Calculated properties

HSEsol gives trigonal ordered Ba0.5Ca0.5ZnPb [P-3m1] a mean density of states in a window of roughly ±0.2 eV centred on E_F of 0.151 states/eV per atom, a Voigt–Reuss–Hill shear modulus of 30.09 GPa, a Hill-averaged Young's modulus of 72.22 GPa, a C11 of 100.9 GPa, a C12 of 24.18 GPa and a C13 of 22.92 GPa.
LDA gives monoclinic PdGa2S4 [C2/m] (constrained to the FeGa2S4 lattice) a mean density of states in a window of roughly ±0.2 eV centred on E_F of 0.482 states/eV per atom.
optB86b-vdW gives hexagonal Ag5Sn [P-62m] (biaxially strained by -1% in the (0001) plane) a mean density of states in a window of roughly ±0.2 eV centred on E_F of 0.315 states/eV per atom.
TM predicts that monoclinic ordered Si0.5Sn0.5 [Cm] (pressurized to 3 GPa) has a mean density of states in a window of roughly ±0.2 eV centred on E_F of 0.066 states/eV per atom.
LDA gives monoclinic Ga2SnTe4 [C2/m] (constrained to the Ga2GeTe4 lattice) a mean density of states in a window of roughly ±0.2 eV centred on E_F of 0.334 states/eV per atom.
WC+SOC gives orthorhombic TiIrRhPt [Pmmm] (-3% [100] uniaxial strain) a mean density of states in a window of roughly ±0.2 eV centred on E_F of 0.499 states/eV per atom and a Fermi-surface average of v_F of 5.148 10⁵ m/s.
rMS-RPBEl predicts that TaWIr6 [P-6m2] has a mean density of states in a window of roughly ±0.2 eV centred on E_F of 0.408 states/eV per atom.
LDA gives tetragonal AuGa [I4_1/amd] a mean density of states in a window of roughly ±0.2 eV centred on E_F of 0.419 states/eV per atom and a Fermi-surface average of v_F of 7.583 10⁵ m/s.
rev-vdW-DF2 predicts that ScGe2GaSe5 [P3m1] has a mean density of states in a window of roughly ±0.2 eV centred on E_F of 0.348 states/eV per atom.
PBEsol predicts that cubic ZrRu2Ge [Fm-3m] has a mean density of states in a window of roughly ±0.2 eV centred on E_F of 0.085 states/eV per atom, a Voigt–Reuss–Hill shear modulus of 102.2 GPa, a Hill-averaged Young's modulus of 266.9 GPa, a C11 of 386.3 GPa, a C12 of 150.4 GPa and a C44 of 92.85 GPa.
HSE06 predicts that tetragonal Sc2PdCu2 [I4/mmm] has a mean density of states in a window of roughly ±0.2 eV centred on E_F of 0.397 states/eV per atom.
MS2 gives tetragonal WRuAl2 [P4/mmm] a mean density of states in a window of roughly ±0.2 eV centred on E_F of 0.706 states/eV per atom and a Fermi-surface average of v_F of 4.678 10⁵ m/s.